PBE gives cubic barium titanate (Pm$\bar{3}$m, No. 221) (+5.4% shear, axes [110] and [001]) (remark: doubtful) a hole mass (harmonic mean over directions) of 1.254 m_e.